Simulation summary

## wurtzite ZnO [P6_3mc], N_O-Na_Zn pair, charge +2, spin 1, about C1 symmetry, nucleus: Zn with 3 O at 1.93 Å and 1 N at 2.08 Å, 2.08 Å from the atom with the most spin
PBEsol on HSE06 geometries results
remark: the isotropic part lacks core polarization
⁶⁷Zn isotropic hyperfine interaction A_iso: 11.4 MHz
⁶⁷Zn anisotropic hyperfine constant b (A∥ = a + 2b): 3.77 MHz

## InGaZnO4 [P2/m], N on O's site next to N on O's site, Ga and Zn ordered in rows, charge +2, spin 1, on the O site with 2 Ga and 2 Zn at a mean 1.99 Å and the O site with 3 In and 1 Zn at a mean 2.12 Å, about C1 symmetry, nucleus: Zn with 3 O at 1.89 to 2.02 Å and 2 N at 2.01 to 2.19 Å, 2.01 Å from the atom with the most spin
DD-PBE0 on HSE06 geometries results
remark: the ground state is unsure; the isotropic part lacks core polarization
⁶⁷Zn isotropic hyperfine interaction A_iso: -12.9 MHz
⁶⁷Zn anisotropic hyperfine constant b (A∥ = a + 2b): 2.79 MHz